r2SCAN run on vanadium monoxide (space group No. 194) finished: magnetic moment = 0.0 Bohr magnetons per atom
r2SCAN+rVV10 run on B3Be2LaO8 (space group No. 9) finished: magnetic moment = 0.0 Bohr magnetons per atom
r2SCAN run on Fe10MnSb10Ta9 (space group No. 115) (remark: the magnetic order is undecided) finished: magnetic moment = 0.1 Bohr magnetons per atom
r2SCAN run on B4Cr2SiTi (space group No. 47) finished: magnetic moment = 0.0 Bohr magnetons per atom
r2SCAN+rVV10 run on boron phosphide (space group No. 194) finished: magnetic moment = 0.0 Bohr magnetons per atom
r2SCAN run on ZnAl3GeN5 (space group P2221) finished: magnetic moment = 0.0 Bohr magnetons per atom
r2SCAN run on GeSe4Sn (space group No. 91) finished: magnetic moment = 0.0 Bohr magnetons per atom
PBEsol run on Ba2Pd (space group No. 141) finished: magnetic moment = 0.0 Bohr magnetons per atom
r2SCAN+U run on tetragonal yttrium oxyfluoride finished: magnetic moment = 0.0 Bohr magnetons per atom
r2SCAN+U run on Cu2O8Tl3V2 (space group No. 2) finished: magnetic moment = 0.0 Bohr magnetons per atom
r2SCAN run on SeSi4Zr3 (space group No. 59) finished: magnetic moment = 0.0 Bohr magnetons per atom
PBEsol run on BeFeGe (space group No. 107) finished: magnetic moment = 0.0 Bohr magnetons per atom
r2SCAN+U run on K4MnO14V4Zn (space group No. 12) (remark: the magnetic order is undecided) finished: magnetic moment = 0.2 Bohr magnetons per atom
PBEsol run on BIn3Zr5 (space group No. 193) finished: magnetic moment = 0.0 Bohr magnetons per atom
r2SCAN run on GaMoNb2 (space group No. 131) finished: magnetic moment = 0.0 Bohr magnetons per atom
r2SCAN run on C5N13Na9Sr (space group No. 123) finished: magnetic moment = 0.0 Bohr magnetons per atom